DFT results

Within LAK ΔSCF on r²SCAN geometries, a W atom (bonded to 2 O at 2.08 to 2.09 Å and 7 W at 2.66 to 3.47 Å; 2.8 Å from the defect's centre; in the electrode's outer plane that the polarization points towards) at F on O's site (2.4 Å into the orthorhombic Hf0.5Zr0.5O2 from the electrode's outer plane that the polarization points towards) in a stack of W(001)/o-Hf$_{0.5}$Zr$_{0.5}$O$_2$/W(001) capacitor with an excess of 6.0 O/nm² (remark: atoms' shifts narrowly missed their lab check; one small model of the interface; the stack has a lower, rebuilt form) is found to have a ΔBE (W 4f, same atom, with defect minus without) of -0.12 eV.